Simulation summary

Compound; Space group; System; Method; Remark; Result
Ni2SiO4; Fd-3m; Mn substituting for Ni, 1 in 8; r²SCAN; -; "calculated widest gap near the Fermi level 0.914 eV; calculated gap between filled and empty levels 0.914 eV"
Hf2Ni2SiGe3; Pm, monoclinic; -; PBEsol; -; volume 15 Å³/atom
Mo3S3I; R-3, rhombohedral; Se_I defect, 1/4 substitution; PBEsol+DMFT; -; "largest lasting moment of a d shell in the paramagnet 0.153 μB; largest instantaneous moment of a d shell 1.741 μB"
Hf3Fe2Ni; P4/mmm, tetragonal; Ni_Fe× defect, cell size N_atoms = 24; PBEsol; -; density of states within about 0.4 eV of the Fermi level 0.812 states/eV per atom
Hf2Pt2S3Se5; Cm, monoclinic; freestanding sheet, 2 monolayers; sX-LDA; -; calculated smallest direct gap 0.912 eV
NbB4; C2/m, monoclinic; -; r²SCAN; -; volume 9 Å³/atom
Ca3Ag2Ga; P4/mmm, tetragonal; -; HSE06; -; bulk modulus 36 GPa
Ag2CdSiS3Se; Cm; -; HSE06; -; "calculated widest gap near the Fermi level 1.872 eV; calculated gap between filled and empty levels 1.872 eV"
Ga6AlAsSb6; Imm2; neutral Al-on-Sb antisite (site 2 of 3), 28-atom cell; PBEsol; -; calculated gap between filled and empty levels 0.000 eV
LaRhGa6; P4/mmm, tetragonal; V_Rh× defect, 32-atom supercell, elemental reference states; rev-vdW-DF2; doubtful: it includes the strain energy of another functional's geometry; formation energy 2.1 eV
MgAg2Zn; P4/mmm; -; r²SCAN; -; density of states within about 0.4 eV of the Fermi level 0.243 states/eV per atom
BaMn2Bi2; I4/mmm, tetragonal; (101) surface plane, 12.9 Å thin film; PBEsol; not the ground state; "density of states within about 0.2 eV of the Fermi level 0.597 states/eV per atom; spin polarisation near the Fermi level 55.39 %; largest spin moment on one atom 3.191 μB"